First-principles data

cadmium magnesium zinc oxide (Cd4MgZn3O8) in P1, No. 1 | HSEsol (remark: doubtful: it includes the strain energy of another functional's geometry) | energy of mixing ΔE_mix (reference states: CdZnO2 and CdMgO2, both in space group Cm): -1.341 meV per atom